Computed values

AlCr₄CuS₈ [I4̄m2] / DFT-LDA (remark: doubtful: the moment doesn't fit the electron count, so bands are partly filled on this k-mesh) / calculated gap between the highest occupied and lowest unoccupied levels: 0.000 eV
AgPTe₃ [C2/m] / GGA-PBE / DOS within ~0.4 eV of EF: 0.244 states/eV per atom
ordered Hf₀.₆Zr₀.₄N [C2/m] / GGA-PBEsol / lattice constant a: 5.529 angstrom / cell parameter along the b axis: 3.198 angstrom / c: 13.21 angstrom
wurtzite cadmium selenide, (101̄0) facet, 7.5 Å film / PET-OMat-S (machine-learned potential) / γ_surf: 0.23 J m⁻²